gas-phase reaction SiCl(CH3)3 + SiH(OSiH3)3 → SiH(CH3)3 + SiCl(OSiH3)3, second reactant: a molecular model of a hydride; surface modeled: silica
functional: PBE0-D3(BJ)//ωB97X-D3(BJ)
remark: not checked against measurements
enthalpy barrier at 298 K with respect to the free reactants on the singlet potential energy surface: 158.4 kJ mol⁻¹

the gas-phase reaction Al(MeCp)Cl2 → AlHCl2 + cyclo[C(CH2)CHCHCHCH]
functional: ωB97M(2)//PBE0-D3(BJ)
remark: the same calculation in ωB97M-V missed its lab check on main-group barriers; a bond opens before this saddle, over an unknown barrier
ΔH‡(298 K), single step: 217.5 kJ mol⁻¹

the gas-phase reaction Al(iPr-amd)Cl2 → Al(CH3)Cl2 + CH3CH(CH3)NC(CH3)NCHCH3, iPr-amd: N,N'-diisopropylacetamidinate
functional: RPBE//PBE0-D3(BJ)
remark: the same calculation in ωB97M-V missed its lab check on main-group barriers; a bond opens before this saddle, over an unknown barrier
ΔH‡(298 K), single step: 248.3 kJ mol⁻¹

gas-phase reaction SbH2(NiPr2) → SbH3 + iPrN=CMe2
functional: PBE0-D3(BJ)
remark: not checked against measurements
one-step activation enthalpy at 298 K: 246.4 kJ mol⁻¹
entropy of activation at 298 K and 1 bar (one step): -7 J/(mol K)

the gas-phase silylation MoH2Cp2 + SiH4 → MoH2(SiH3)Cp + CpH
functional: PW6B95-D3(BJ)//ωB97X-D3(BJ)
remark: not checked against measurements; the saddle lies below the separated products
activation enthalpy at 298 K relative to the separated reactants on the triplet surface: 227.6 kJ mol⁻¹

gas-phase abstraction Rh(Me-amd)(CO)2 + OH → Rh(CH3NC(CH2)NCH3)(CO)2 + H2O, Me-amd: N,N'-dimethylacetamidinate
functional: PW6B95-D3(BJ)//ωB97X-D3(BJ)
remark: the same calculation in ωB97M-V missed its lab check on activation energies
enthalpy of activation at 298 K (doublet pathway, from separated reactants): -28.7 kJ mol⁻¹

protonolysis reaction SiF4(g) + N2H4(g) → SiF3NHNH2(g) + HF(g)
functional: r2SCAN-D4//ωB97X-D3(BJ)
remark: the same calculation in ωB97M-V missed its lab check on activation energies
enthalpy barrier at 298 K with respect to the free reactants on the singlet potential energy surface: 88.4 kJ mol⁻¹

gas-phase reaction TiH(OMe)3 → Ti(OMe)2 + MeOH
functional: PBE0-D3(BJ)
remark: not checked against measurements; the saddle lies below the separated products; the products need a change of spin
one-step activation enthalpy at 298 K: 233.8 kJ mol⁻¹
entropy of activation at 298 K and 1 bar (one step): 17 J/(mol K)